DFT results

| crystal | space group | case | functional | remark | result |
|---|---|---|---|---|---|
| F diffusion along the Σ5 (001) twist grain boundary in bcc Mo | - | - | DFT-r2SCAN | this method missed its lab check | activation energy including any defect formation (along [310]) 0.70 eV; activation energy including any defect formation (along [-130]) 0.70 eV; activation energy in the easiest direction minus the bulk's 0.13 eV; activation energy in the easiest direction minus the bulk's, plus the segregation energy -2.33 eV |
| InAs(001)-β2(2×4), clean | - | reaction H2O(g) → OH* + H* (dissociative adsorption) at the two atoms of one dimer (bare As and bare As), first-layer dimer, supercell area 2.96 nm² | transition-state theory on RPBE//r2SCAN+rVV10 | r2SCAN+rVV10 missed its lab check on barriers; a higher saddle may lie on the way; the adsorbed state is at another site | log10 of the rate constant of crossing the barrier in s⁻¹ (from the adsorbed state, 400 °C) -3.3 |
| OH-covered bixbyite In2O3(111), bridging OH site density 3.4 per nm² | - | reaction O-InMe(dmp)* + H2O → O-In(OH)(dmp)* + CH4 (co-reactant's ligand exchange; following O-H* + InMe2(dmp) → O-InMe(dmp)* + CH4; the grafted In is bonded to one O and one OH of the surface; dmp = 3-dimethylaminopropyl), 1.78 nm² slab cell | RPBE//r2SCAN+rVV10 | r2SCAN+rVV10 missed its lab check on barriers; a higher saddle may lie on the way; the barrier may be largely the molecule's release from another site; the saddle covers only part of the step | activation barrier (from the adsorbed state) 1.25 eV; transition-state energy (relative to the separated reactants) 0.77 eV; reverse barrier (from the adsorbed products) 1.43 eV |
| amorphous In-Ga oxide (In:Ga = 1:5) | - | O atom (bonded to 3 Ga; 2.57 Å from the defect) at an O vacancy holding one H (charge -1; as H on metal; the missing O was bonded to 3 Ga; nearest metals Ga at 1.7 Å, Ga at 1.8 Å, Ga at 2.2 Å, In at 3.2 Å and Ga at 3.4 Å) | LAK on r2SCAN geometries | such values missed their lab check; a learned potential made the glass; metals trap two of the electrons, and in HSE06 such forms are almost never as stable as charge +1 | quadrupole coupling C_Q of ¹⁷O 6.19 MHz |
| amorphous 1:1:2 indium-gallium-zinc oxide | - | O atom (bonded to 1 In, 1 Ga and 2 Zn; 3.34 Å from the defect) at an O vacancy with one H 4.8 Å away (charge -1; as H on metal; the missing O was bonded to 1 In and 2 Zn; the metals nearest to the vacant site are In at 1.4 Å, Zn at 2.0 Å, Zn at 2.5 Å, Zn at 3.1 Å and Zn at 3.3 Å) | DFT-r2SCAN | not checked against measurements; a learned potential made the glass; metals trap two of the electrons, and in HSE06 such forms are almost never as stable as charge +1; without the cell's charged background, about 0.2 eV higher per unit of positive charge; with the core hole its sign may differ | initial-state O 1s binding-energy shift (relative to its element's mean in the defect-free film) 0.04 eV; initial-state O 1s binding-energy shift (relative to the same atom without the defect) -0.19 eV |
| amorphous InGaZnO4 generated with a cooling rate of 3 K/ps | - | Ga atom (bonded to 4 O; 3.09 Å from the defect) at an O vacancy holding one H (charge -1; as H on metal; the missing O was bonded to 2 In and 1 Zn; nearest metals In at 1.8 Å, In at 1.9 Å, Zn at 2.2 Å, Ga at 3.3 Å and Zn at 3.5 Å) | HSE06 on r2SCAN geometries | such values missed their lab check; a learned potential made the glass; it may ionize in a larger cell; metals trap two of the electrons, and in HSE06 such forms are almost never as stable as charge +1 | quadrupole coupling C_Q of ⁷¹Ga 16.4 MHz |
| GaP | - | As dopant on a Ga site, total spin moment of 1 μB in the +1 charge state and 0 μB in the 0 charge state | DD-r2SCAN | - | mass-weighted displacement ΔQ between the charge states (+1/0) 1.32 amu^½ Å; largest displacement of an atom between the charge states (+1/0) 0.08 Å |
| monoclinic ZrO2 | #14 | Sr dopant on a Zr site, charge -1, spin 1/2, about C1 symmetry, nucleus: O with 1 O at 2.09 Å and 4 Zr at 2.20 to 2.44 Å, 2.09 Å from the atom with the most spin | PBEsol on HSE06 geometries | this charge is never the stable one | isotropic ¹⁷O hyperfine coupling a -58.2 MHz; axial ¹⁷O hyperfine coupling b (A∥ = a + 2b) -61.3 MHz; quadrupole coupling eQVzz/h of ¹⁷O -5.78 MHz; net spin on the atom (in its Voronoi cell) 0.393 electrons |
| wurtzite GaN alloyed with Be and Zr at 8.33% and 8.33% of the cation sites, respectively | - | zero stress, single Ga40Be4Zr4N48 SQS, lowest-energy unconstrained switching path found, 48 f.u. reversed | HSE06 on r2SCAN+rVV10 geometries | not checked against measurements | switching barrier 93.6 meV per formula unit |
| Si | - | complex formed by substitutional Sn and substitutional S, charge state +1, total spin 1/2, approximate point group C3v | DFT-HSE06 | probably depends on the cell's size | net spin on all the S atoms 0.04 electrons; net spin on all the Si atoms 0.89 electrons; net spin on all the Sn atoms 0.07 electrons |
| fcc Cu Σ7(111) twist GB with a solute B atom | - | areal solute density 1/1.16 nm⁻² | DFT-PBEsol | only its sign in r2SCAN was checked against measurements | Rice-Wang change in the work of separation per solute atom (negative if embrittling) (solute at its most stable site on either fracture surface) 0.27 eV |
| AlAs (F-43m) with 6.25% of the As atoms replaced by S (1.4×10²¹ cm⁻³) | - | non-SOC calculation, ordered array of neutral impurities, host at its undoped r2SCAN lattice constants | DFT-r2SCAN | not checked against measurements | number of free electrons per dopant 1 |
| amorphous In-Ga-Zn oxide (In:Ga:Zn = 1:3:6) | - | O atom (bonded to 1 In and 2 Ga; 3.27 Å from the defect) at an O vacancy (charge 0; the missing O was bonded to 1 Ga and 3 Zn; nearest metals Zn at 1.7 Å, Zn at 1.7 Å, Zn at 1.9 Å, Ga at 2.1 Å and Ga at 3.3 Å) | DFT-r2SCAN | not checked against measurements; a learned potential made the glass; with the core hole its sign may differ | initial-state O 1s binding-energy shift (relative to its element's mean in the defect-free film) -0.33 eV; initial-state O 1s binding-energy shift (relative to the same atom without the defect) 0.02 eV |
| densified SiO2 glass | - | reaction Si-O + H2 → Si-H + H-O of one molecule with one Si-O bond, single 1.65 Å bond picked for low TS energy, attacked Si 4-fold coordinated by O, leaving O 2-fold coordinated by Si, bond angle at that O 124° | PBE0-D3(BJ) on r2SCAN+rVV10 geometries | not checked against measurements; the glass is a bond-switching model | energy of the molecule beside the bond before it reacts (relative to the free gas and the empty glass) 0.34 eV |
| hydroxyl-terminated α-Al2O3(0001) at a bridging OH coverage of 15.3 nm⁻² | - | C atom (in C5CrO5; bonded to O and Cr; one of 5 alike) of the adsorbed product of the step Cr(CO)6 → Cr(CO)5* + CO, at a coverage of 0.73/nm² | r2SCAN ΔSCF on r2SCAN+rVV10 geometries | not checked against measurements; the product may have lower forms; less sure, as electrons probably drifted into a level that the hole pulls down | core-level C 1s binding-energy shift (relative to C bonded to O and Cr in gaseous Cr(CO)6) -2.15 eV; final-state (screening) part of the C 1s shift (relative to C bonded to O and Cr in gaseous Cr(CO)6) -0.89 eV |
| H* transfer to an acac ligand of Pt(acac)2* giving Pt(acac)* + Hacac* on Pt(111) | - | Hacac: acetylacetone (enol), acac: acetylacetonate | rev-vdW-DF2 | this method missed its lab check; the saddle is only one stage's, and another may be higher; DFT didn't follow the whole path | activation barrier from the separately adsorbed reactants 1.34 eV |